Calculated properties

When Ge₂CuS₃ (P3̄m1, trigonal) is calculated with LAK, the E_form is -0.12 eV atom⁻¹. When Zn4SSe2Te (C222) is calculated with DFT-PBEsol, the E_form is -0.62 eV atom⁻¹.